Computed values

palladium silicide (P-62m, #189) (0.2 atomic percent excess palladium) was studied in RPBE + transition-state theory with r²SCAN vibrations (remark: the same calculation in r2SCAN missed its lab check on diffusion in compounds; the vibrations may not be converged with the k-points; a lower path may exist; may not be converged with the cell's size; the crystal distorts easily, so it may depend on the cell; may be far off, as the crystal is nearly unstable), where its log10 of the mass-transport (not tracer) diffusion coefficient of whole formula units in cm²/s at 100 °C in the basal plane equals -31.1, its log10 of the mass-transport (not tracer) diffusion coefficient of whole formula units in cm²/s at 300 °C in the basal plane equals -21.8 and its log10 of the mass-transport (not tracer) diffusion coefficient of whole formula units in cm²/s at 400 °C in the basal plane equals -19.3. Within PBEsol + transition-state theory with r²SCAN vibrations, CoSi2 (Fm-3m) (0.2 at.% excess Si) (remark: the same calculation in r2SCAN missed its lab check on diffusion in compounds; the vibrations may not be converged with the k-points; a lower path may exist) is found to have a base-10 logarithm of the diffusion coefficient for net transport of the compound as whole formula units, non-tracer, in cm²/s, at 100 °C of -43.5, a base-10 logarithm of the diffusion coefficient for net transport of the compound as whole formula units, non-tracer, in cm²/s, at 300 °C of -29.7 and a base-10 logarithm of the diffusion coefficient for net transport of the compound as whole formula units, non-tracer, in cm²/s, at 400 °C of -25.9.